AgLiMnAsTe4 in I-4; LAK (remark: doubtful: it includes the strain energy of another functional's geometry); E_f -0.34 eV/atom
HfZrIr2Co2Pb2 in P-4m2; PBEsol; crystal density 14.79 g/cm3; average nearest-neighbour interatomic distance 2.785 Å; lattice parameter a 4.364 Å; lattice constant c 6.995 Å; average nearest-neighbor distance at the 8-coordinate Pb site 2.796 Å